Simulation summary

At the r²SCAN level, F-43m 3C-SiC with 1.56% V occupancy of the Si site (7.6×10²⁰ cm⁻³) (ordered neutral dopants, r2SCAN lattice parameters of the pristine host, site symmetry -42m, spin-orbit coupling neglected) (remark: not checked against measurements; another form is close in energy, and other methods may prefer it) shows a ⟨E⟩ − E_VBM of the lowest majority-spin V d conduction-band level of 1.86 eV, an onset of the lowest majority-spin V d-derived states in the conduction band above the VBM of 1.79 eV, an upper edge of the lowest majority-spin V d band in the conduction band, above the VBM of 1.90 eV, a fractional occupation of the lowest-energy majority-spin V d level in the CB of 0.0 % and a V-projected weight of the lowest spin-majority V d state in the conduction band of 84 %.